Simulation summary

formula, method, remark, base-10 logarithm of the forward reaction rate constant in s⁻¹ at 200 °C, base-10 logarithm of the forward reaction rate constant in s⁻¹ at 300 °C, base-10 logarithm of the forward reaction rate constant in s⁻¹ at 400 °C, "log10(k_rev/s⁻¹) at 300 °C, per site at unit coverages"
the reaction CH3C(O)O* → CH2C(O)O* + H* on Ru(0001), harmonic transition-state theory on optB88-vdW//rev-vdW-DF2, the same calculation in rev-vdW-DF2 missed its lab check on barriers, 3.5, 5.0, 6.0, 6.7